Simulation summary

We ran r²SCAN on CsAgSnF6 in P312 and found that its magnetic moment per atom is 0.0 μ_B/atom.
We ran r²SCAN on hexagonal Y5Ge3 (yttrium germanide) in P6_3/mcm, hexagonal and found that its magnetic moment per atom is 0.0 μ_B/atom.
When K2Al7 in P-3m1 is calculated with r²SCAN, the magnetic moment per atom is 0.0 μ_B/atom.
When orthorhombic MoO2S in Amm2, orthorhombic is calculated with r2SCAN+D4, the magnetic moment per atom is 0.0 μ_B/atom.
We ran r²SCAN on monoclinic Li5NiCuSi2 (lithium nickel copper silicide) in P2_1/m, monoclinic and found that its magnetic moment per atom is 0.0 μ_B/atom.
When Ruddlesden-Popper strontium orthotitanate is calculated with r²SCAN, the magnetic moment per atom is 0.0 μ_B/atom.
When cinnabar-type mercuric selenide is calculated with r2SCAN+rVV10, the magnetic moment per atom is 0.0 μ_B/atom.
We ran r2SCAN+rVV10 on tetragonal Rb2Ca2SbAs in P4mm, tetragonal and found that its magnetic moment per atom is 0.0 μ_B/atom.
We ran r2SCAN+rVV10 on 3R-copper indium oxide and found that its magnetic moment per atom is 0.0 μ_B/atom.
We ran r²SCAN on hexagonal Hf-Zr-Os-Bi compound Hf3Zr3OsBi2 in P-62m, hexagonal and found that its magnetic moment per atom is 0.0 μ_B/atom.
When orthorhombic Pt-Ga compound Pt5Ga3 in Cmmm, orthorhombic is calculated with r²SCAN, the magnetic moment per atom is 0.0 μ_B/atom.
When Lu3Si4H2 in P-62m is calculated with r²SCAN, the magnetic moment per atom is 0.0 μ_B/atom.
We ran r2SCAN+rVV10 on tetragonal Nb5Te4 (niobium telluride) in I4/m, tetragonal and found that its magnetic moment per atom is 0.0 μ_B/atom.
When tetragonal Mg-Cu-Al-Sn compound MgCu3Al4Sn in I-4m2, tetragonal is calculated with r²SCAN, the magnetic moment per atom is 0.0 μ_B/atom.
When In2Pb4Sn in P-1 is calculated with r2SCAN+rVV10, the magnetic moment per atom is 0.0 μ_B/atom.
We ran r²SCAN on monoclinic GaAsP2O8 in C2/c, monoclinic and found that its magnetic moment per atom is 0.0 μ_B/atom.